DFT results

| Compound | Case | Method | Remark | Segregation energy relative to the slab center (negative = favorable) [eV per Ti] |
|---|---|---|---|---|
| substrate-free Hf0.5Zr0.5O2 film 6 cation layers thick, cut parallel to the (001) plane of the monoclinic P21/c crystal | Hf and Zr in alternate planes, 2×1 cell, bare, doped with 1 Ti for Hf per 53 Å² cell, dopants in the outermost cation layer at the face with the lower vacuum level before doping | one-shot HSE06 on r2SCAN+rVV10 orbitals and geometries | the same calculation in r2SCAN+rVV10 missed its lab check; includes a lasting rearrangement of the host | -0.960 |